{"compound": "HfTiRe", "space_group": "Imma", "system": "(110) surface", "method": "r2SCAN", "surface energy [J/m2]": 2.72}
{"compound": "Sm2RhGe3", "space_group": "Fmmm", "system": "(111) surface", "method": "r2SCAN", "surface energy [J/m2]": 1.00}